Calculated properties

We ran HSE06 on r2SCAN geometries on an O atom (bonded to 1 In and 2 Ga; 3.69 Å from the defect) at an O vacancy holding one H (charge -1; as H on metal; the missing O was bonded to 1 In, 1 Ga and 2 Zn; nearest metals Ga at 1.9 Å, Zn at 2.4 Å, Zn at 2.5 Å, In at 2.9 Å and Ga at 3.4 Å) in amorphous InGaZnO4 cooled from the melt at 270 K/ps (remark: such values missed their lab check; a learned potential made the glass; it may ionize in a larger cell; metals trap two of the electrons, and in HSE06 such forms are almost never as stable as charge +1) and found that its ¹⁷O QCC (C_Q) is 5.63 MHz.